DFT results

According to r2SCANh, SrCaTaN3 (Cc) has an average volume per atom of 17.5 Å³ per atom.
At the r2SCAN level, Co3CuAl4Si2 (P-3m1) (spin-orbit: if heavy) shows an electrical resistivity due to phonon scattering at 300 K in the direction of highest conductivity (r²SCAN plus any spin-orbit coupling correction) of 10.65 μΩ-cm, a maximum-to-minimum directional resistivity ratio from r2SCAN with any spin-orbit coupling correction of 1.19, a ρph(77 K) from Ziman's formula (r2SCAN, with any SOC correction) of 0.85 μΩ-cm, a d ln ρe-ph/dT at T = 300 K (r2SCAN, SOC-corrected where applicable) of 0.417 % per K, a r2SCAN Drude scattering time τ of electrons at 300 K, including any SOC correction of 30.8 fs and a r2SCAN plasma frequency of 3.76 eV.
According to r2SCAN, Li2Tl2HgCdS4 (P-4m2) has an average volume per atom of 23.3 Å³ per atom.
According to r2SCAN, ScZrGeTe (R3m) has an average volume per atom of 23.1 Å³ per atom.
At the r2SCAN level, Ca2(BO3)Cl (P21/c) shows a G-modulus of 33 GPa and a tensile modulus of 86 GPa.
According to HSE06, MgAl4HfN6 (Cm) has a computed Eg (direct) of 5.10 eV and a computed band gap in the presence of spin-orbit coupling of 4.90 eV.
According to Boltzmann equation in r2SCAN, SnGe2O6 (P-31m) (temperature: 300) has an average lattice thermal conductivity at 300 K from the Boltzmann transport equation with r2SCAN of 30.89 W/m·K, a lattice thermal conductivity along the least conductive direction at 300 K (r2SCAN) of 30.5 W/m·K, a max-to-min anisotropy ratio of the phonon thermal conductivity at 300 K from r²SCAN BTE calculations of 1.04, a r2SCAN Boltzmann-equation mean phonon linewidth relative to frequency at 300 K of 0.83 % and a fraction of the phonon thermal conductivity carried by interband tunneling at 300 K (r2SCAN BTE) of 1.09 %.
According to Boltzmann equation in r2SCAN, Cu3GeO4 (C2/m) (temperature: 300) has a mode-averaged phonon linewidth normalized by frequency at 300 K with the r2SCAN meta-GGA of 1.1 % and a fraction of the phonon thermal conductivity carried by interband tunneling at 300 K (r2SCAN BTE) of 1.00 %.
According to r2SCAN+U, the (100) surface plane of langbeinite-type Cs2Ni2Mo3O12 has a surface energy per unit area of 0.47 J/m².
According to r2SCAN, Ca2Te5Cl2 (Cmcm) has a width of the transparency window above the lowest plasmon of 0.00 eV, a bandwidth of hyperbolic dispersion of 3.24 eV, a chroma in the L*a*b* color space of 4, a CIELAB lightness of 86, a color coordinate a* of -2 and a b* color value (+ yellow, − blue) of 4.
According to r2SCAN, ScTi4N5 (Immm) has a K0 of 277 GPa.
At the r2SCAN+rVV10 level, AlTe (aluminium monotelluride) (R-3m) shows an average volume per atom of 31.4 Å³ per atom.